Simulation summary

hexagonal PtPb in P6_3/mmc, no. 194, (10-11) top surface, current in that plane and perpendicular to [-12-10], single crystal with fully diffuse surfaces; r2SCAN + a Boltzmann size-effect model (remark: not checked against measurements; its bulk resistivity comes from a calculation that missed its lab check); resistivity of a 5 nm wide square wire at 295 K: 57.0 μΩ-cm; resistivity of a 10 nm wide square wire at 295 K: 39.5 μΩ-cm; resistivity of a 20 nm wide square wire at 295 K: 30.7 μΩ-cm
tetragonal Ta2Si (ditantalum silicide) in I4/mcm, no. 140, (111) top surface, current along [10-1], single crystal with fully diffuse surfaces; r2SCAN + a Boltzmann size-effect model (remark: not checked against measurements; its bulk resistivity comes from a calculation that missed its lab check); resistivity of a 5 nm wide square wire at 295 K: 70.5 μΩ-cm; resistivity of a 10 nm wide square wire at 295 K: 53.2 μΩ-cm; resistivity of a 20 nm wide square wire at 295 K: 44.6 μΩ-cm
CrB-type YSi in Cmcm, (001) top surface, current in that plane and perpendicular to [100], single crystal with fully diffuse surfaces; r2SCAN + a Boltzmann size-effect model (remark: not checked against measurements; its bulk resistivity comes from a calculation that missed its lab check); resistivity of a 5 nm wide square wire at 295 K: 125 μΩ-cm; resistivity of a 10 nm wide square wire at 295 K: 79.1 μΩ-cm; resistivity of a 20 nm wide square wire at 295 K: 56.7 μΩ-cm
D022 TaNi3 in I4/mmm, no. 139, averaged over orientations, single crystal with fully diffuse surfaces; PBEsol + a Boltzmann size-effect model (remark: not checked against measurements; its bulk resistivity comes from a calculation that missed its lab check); resistivity of a 5 nm wide square wire at 295 K: 36.8 μΩ-cm; resistivity of a 10 nm wide square wire at 295 K: 23.1 μΩ-cm; resistivity of a 20 nm wide square wire at 295 K: 16.1 μΩ-cm; resistivity of a 50 nm wide square wire at 295 K: 12.0 μΩ-cm
cubic HfIr3 in Pm-3m, no. 221, (110) top surface, current in that plane and perpendicular to [001], single crystal with fully diffuse surfaces; r2SCAN + a Boltzmann size-effect model (remark: not checked against measurements; its bulk resistivity comes from a calculation that missed its lab check); resistivity of a 5 nm wide square wire at 295 K: 27.7 μΩ-cm; resistivity of a 10 nm wide square wire at 295 K: 19.2 μΩ-cm; resistivity of a 20 nm wide square wire at 295 K: 14.8 μΩ-cm
hexagonal V2GaC in P6_3/mmc, no. 194, averaged over orientations, single crystal with fully diffuse surfaces; PBEsol + a Boltzmann size-effect model (remark: not checked against measurements; its bulk resistivity comes from a calculation that missed its lab check); resistivity of a 5 nm wide square wire at 295 K: 45.9 μΩ-cm; resistivity of a 10 nm wide square wire at 295 K: 32.8 μΩ-cm; resistivity of a 20 nm wide square wire at 295 K: 26.3 μΩ-cm; resistivity of a 50 nm wide square wire at 295 K: 22.6 μΩ-cm
tetragonal Pt2CuIn in P4/mmm, no. 123, (101) top surface, current along [010], single crystal with fully diffuse surfaces; r2SCAN + a Boltzmann size-effect model (remark: not checked against measurements; its bulk resistivity comes from a calculation that missed its lab check); resistivity of a 5 nm wide square wire at 295 K: 42.2 μΩ-cm; resistivity of a 10 nm wide square wire at 295 K: 26.3 μΩ-cm; resistivity of a 20 nm wide square wire at 295 K: 17.8 μΩ-cm
AlB2-type magnesium diboride in P6/mmm, no. 191, (10-10) top surface, current in that plane and perpendicular to [-12-10], single crystal with fully diffuse surfaces; r2SCAN + a Boltzmann size-effect model (remark: not checked against measurements; its bulk resistivity comes from a calculation that missed its lab check); resistivity of a 5 nm wide square wire at 295 K: 29.1 μΩ-cm; resistivity of a 10 nm wide square wire at 295 K: 17.7 μΩ-cm; resistivity of a 20 nm wide square wire at 295 K: 11.7 μΩ-cm
cubic Laves phase Al2La in Fd-3m, averaged over orientations, single crystal with fully diffuse surfaces; PBEsol + a Boltzmann size-effect model (remark: not checked against measurements; its bulk resistivity comes from a calculation that missed its lab check); resistivity of a 5 nm wide square wire at 295 K: 80.7 μΩ-cm; resistivity of a 10 nm wide square wire at 295 K: 64.8 μΩ-cm; resistivity of a 20 nm wide square wire at 295 K: 57.1 μΩ-cm; resistivity of a 50 nm wide square wire at 295 K: 52.7 μΩ-cm
D022 Al3Hf in I4/mmm, no. 139, (100) top surface, current in that plane and perpendicular to [010], single crystal with fully diffuse surfaces, D022 structure; r2SCAN + a Boltzmann size-effect model (remark: not checked against measurements; its bulk resistivity comes from a calculation that missed its lab check); resistivity of a 5 nm wide square wire at 295 K: 36.5 μΩ-cm; resistivity of a 10 nm wide square wire at 295 K: 23.8 μΩ-cm; resistivity of a 20 nm wide square wire at 295 K: 17.0 μΩ-cm
cubic Li2MgIn in Fm-3m, no. 225, (001) top surface, current in that plane and perpendicular to [110], single crystal with fully diffuse surfaces; r2SCAN + a Boltzmann size-effect model (remark: not checked against measurements; its bulk resistivity comes from a calculation that missed its lab check); resistivity of a 5 nm wide square wire at 295 K: 33.2 μΩ-cm; resistivity of a 10 nm wide square wire at 295 K: 20.8 μΩ-cm; resistivity of a 20 nm wide square wire at 295 K: 14.5 μΩ-cm
Pd5ZnP in P4/mmm, (101) top surface, current in that plane and perpendicular to [010], single crystal with fully diffuse surfaces; r2SCAN + a Boltzmann size-effect model (remark: not checked against measurements; its bulk resistivity comes from a calculation that missed its lab check); resistivity of a 5 nm wide square wire at 295 K: 36.3 μΩ-cm; resistivity of a 10 nm wide square wire at 295 K: 23.8 μΩ-cm; resistivity of a 20 nm wide square wire at 295 K: 17.3 μΩ-cm
Ti2InC MAX phase, (0001) top surface, current along [11-20], single crystal with fully diffuse surfaces; r2SCAN + a Boltzmann size-effect model (remark: not checked against measurements; its bulk resistivity comes from a calculation that missed its lab check); resistivity of a 5 nm wide square wire at 295 K: 33.9 μΩ-cm; resistivity of a 10 nm wide square wire at 295 K: 21.1 μΩ-cm; resistivity of a 20 nm wide square wire at 295 K: 14.6 μΩ-cm
orthorhombic Ni3Sb in Pmmn, no. 59, (010) top surface, current in that plane and perpendicular to [100], single crystal with fully diffuse surfaces, with the a axis shorter than b; r2SCAN + a Boltzmann size-effect model (remark: not checked against measurements; its bulk resistivity comes from a calculation that missed its lab check); resistivity of a 5 nm wide square wire at 295 K: 29.4 μΩ-cm; resistivity of a 10 nm wide square wire at 295 K: 20.1 μΩ-cm; resistivity of a 20 nm wide square wire at 295 K: 15.6 μΩ-cm
hexagonal Laves phase ScRu2, (10-10) top surface, current along [-12-10], single crystal with fully diffuse surfaces; r2SCAN + a Boltzmann size-effect model (remark: not checked against measurements; its bulk resistivity comes from a calculation that missed its lab check); resistivity of a 5 nm wide square wire at 295 K: 99.1 μΩ-cm; resistivity of a 10 nm wide square wire at 295 K: 86.1 μΩ-cm; resistivity of a 20 nm wide square wire at 295 K: 79.9 μΩ-cm
L12 scandium trialuminide in Pm-3m, no. 221, averaged over orientations, single crystal with fully diffuse surfaces; PBEsol + a Boltzmann size-effect model (remark: not checked against measurements; its bulk resistivity comes from a calculation that missed its lab check); resistivity of a 5 nm wide square wire at 295 K: 31.4 μΩ-cm; resistivity of a 10 nm wide square wire at 295 K: 18.9 μΩ-cm; resistivity of a 20 nm wide square wire at 295 K: 12.4 μΩ-cm; resistivity of a 50 nm wide square wire at 295 K: 8.55 μΩ-cm
hexagonal SrNi2Ge in P6_3/mmc, no. 194, averaged over orientations, single crystal with fully diffuse surfaces; r2SCAN + a Boltzmann size-effect model (remark: not checked against measurements; its bulk resistivity comes from a calculation that missed its lab check); resistivity of a 5 nm wide square wire at 295 K: 141 μΩ-cm; resistivity of a 10 nm wide square wire at 295 K: 86.1 μΩ-cm; resistivity of a 20 nm wide square wire at 295 K: 59.4 μΩ-cm; resistivity of a 50 nm wide square wire at 295 K: 44.5 μΩ-cm
4H-Ag in P63/mmc, averaged over orientations, single crystal with fully diffuse surfaces; r2SCAN + spin-orbit coupling + a Boltzmann size-effect model (remark: not checked against measurements); resistivity of a 5 nm wide square wire at 295 K: 18.5 μΩ-cm; resistivity of a 10 nm wide square wire at 295 K: 10.3 μΩ-cm; resistivity of a 20 nm wide square wire at 295 K: 6.14 μΩ-cm; resistivity of a 50 nm wide square wire at 295 K: 3.57 μΩ-cm
orthorhombic Al2NiSc in Cmcm, no. 63, (111) top surface, current in that plane and perpendicular to [1-10], single crystal with fully diffuse surfaces; r2SCAN + a Boltzmann size-effect model (remark: not checked against measurements; its bulk resistivity comes from a calculation that missed its lab check); resistivity of a 5 nm wide square wire at 295 K: 66.3 μΩ-cm; resistivity of a 10 nm wide square wire at 295 K: 43.9 μΩ-cm; resistivity of a 20 nm wide square wire at 295 K: 32.5 μΩ-cm
AlB2-type vanadium diboride in P6/mmm, no. 191, (10-10) top surface, current in that plane and perpendicular to [-12-10], single crystal with fully diffuse surfaces; r2SCAN + a Boltzmann size-effect model (remark: not checked against measurements; its bulk resistivity comes from a calculation that missed its lab check); resistivity of a 5 nm wide square wire at 295 K: 18.1 μΩ-cm; resistivity of a 10 nm wide square wire at 295 K: 12.1 μΩ-cm; resistivity of a 20 nm wide square wire at 295 K: 9.11 μΩ-cm
Cr3Si-type Mo3Sn, (001) top surface, current in that plane and perpendicular to [100], single crystal with fully diffuse surfaces; r2SCAN + a Boltzmann size-effect model (remark: not checked against measurements; its bulk resistivity comes from a calculation that missed its lab check); resistivity of a 5 nm wide square wire at 295 K: 37.5 μΩ-cm; resistivity of a 10 nm wide square wire at 295 K: 27.2 μΩ-cm; resistivity of a 20 nm wide square wire at 295 K: 22.1 μΩ-cm
hexagonal niobium diboride, averaged over orientations, single crystal with fully diffuse surfaces; PBEsol + a Boltzmann size-effect model (remark: not checked against measurements; its bulk resistivity comes from a calculation that missed its lab check); resistivity of a 5 nm wide square wire at 295 K: 20.2 μΩ-cm; resistivity of a 10 nm wide square wire at 295 K: 14.2 μΩ-cm; resistivity of a 20 nm wide square wire at 295 K: 11.1 μΩ-cm; resistivity of a 50 nm wide square wire at 295 K: 9.40 μΩ-cm
hexagonal WRh3 in P6_3/mmc, no. 194, averaged over orientations, single crystal with fully diffuse surfaces; RPBE + a Boltzmann size-effect model (remark: not checked against measurements; its bulk resistivity comes from a calculation that missed its lab check); resistivity of a 5 nm wide square wire at 295 K: 46.8 μΩ-cm; resistivity of a 10 nm wide square wire at 295 K: 34.9 μΩ-cm; resistivity of a 20 nm wide square wire at 295 K: 28.8 μΩ-cm; resistivity of a 50 nm wide square wire at 295 K: 25.2 μΩ-cm
L10 CuAu, (101) top surface, current in that plane and perpendicular to [010], single crystal with fully diffuse surfaces; RPBE + a Boltzmann size-effect model (remark: not checked against measurements; its bulk resistivity comes from a calculation that missed its lab check; the lattice has imaginary phonons at 295 K in one or more functionals); resistivity of a 5 nm wide square wire at 295 K: 23.3 μΩ-cm; resistivity of a 10 nm wide square wire at 295 K: 13.2 μΩ-cm; resistivity of a 20 nm wide square wire at 295 K: 8.13 μΩ-cm